When LaMn$_4$Si$_2$ (Cmmm) (no spin) is calculated with r2SCAN meta-GGA, the density is 6.70 g cm⁻³, the cohesive energy is 3.91 eV per atom and the density of states at the Fermi energy is 0.681 per eV per atom.
We ran r2SCAN meta-GGA on Y2Mn2Co15 (R-3m) and found that its density is 7.96 g cm⁻³, its decomposition energy (negative if stable) is 2 meV atom⁻¹, its cohesive energy is 4.59 eV per atom and its density of states at the Fermi energy is 0.57 per eV per atom.
We ran r²SCAN+rVV10 on orthorhombic I and found that its density is 5.14 g cm⁻³, its decomposition energy (negative if stable) is 1 meV atom⁻¹ and its cohesive energy is 1.42 eV per atom. Experiment gives it a density of 4.9 g/cm³ (293 K, from specific gravity) and a cohesive energy of 1.11 eV per atom (orthorhombic).
When MnFeAl12 (Amm2) is calculated with r2SCAN meta-GGA, the density is 3.47 g cm⁻³, the decomposition energy (negative if stable) is 8 meV atom⁻¹, the cohesive energy is 3.77 eV per atom and the density of states at the Fermi energy is 0.24 per eV per atom.
When chalcopyrite BeSiAs$_2$ (I-42d) is calculated with r2SCAN meta-GGA, the density is 4.10 g cm⁻³, the decomposition energy (negative if stable) is -118 meV atom⁻¹ and the cohesive energy is 3.85 eV per atom.
When TiF$_3$ (C2/c) is calculated with r²SCAN+U+rVV10, the density is 3.38 g cm⁻³ and the decomposition energy (negative if stable) is -171 meV atom⁻¹. Experimentally, TiF3 (R-3c) has a density of 3 g/cm³ (powder).
We ran r2SCAN meta-GGA on LuIrPtSi$_2$ (P4/nmm) and found that its density is 12.52 g cm⁻³, its decomposition energy (negative if stable) is -24 meV atom⁻¹, its cohesive energy is 6.42 eV per atom and its density of states at the Fermi energy is 0.27 per eV per atom.
When B35 FeGe is calculated with r2SCAN meta-GGA, the density is 7.27 g cm⁻³, the cohesive energy is 4.26 eV per atom and the density of states at the Fermi energy is 0.642 per eV per atom.
We ran r²SCAN+U on SrTi2O5 (Cmcm) and found that its density is 4.46 g cm⁻³ and its decomposition energy (negative if stable) is 63 meV atom⁻¹.
When Ni5Al3 (Cmmm) is calculated with r2SCAN meta-GGA, the density is 6.85 g cm⁻³, the decomposition energy (negative if stable) is -4 meV atom⁻¹, the cohesive energy is 4.81 eV per atom and the density of states at the Fermi energy is 0.48 per eV per atom. When it is measured, the density is 6.7 g/cm³.
We ran r2SCAN meta-GGA on Ti2CuIn (I4/mmm) and found that its density is 6.84 g cm⁻³, its decomposition energy (negative if stable) is 37 meV atom⁻¹, its cohesive energy is 4.10 eV per atom and its density of states at the Fermi energy is 0.40 per eV per atom.
We ran rev-vdW-DF2 on P$_2$Cl$_4$ (P2$_1$/c) and found that its density is 2.10 g cm⁻³ and its decomposition energy (negative if stable) is 36 meV atom⁻¹.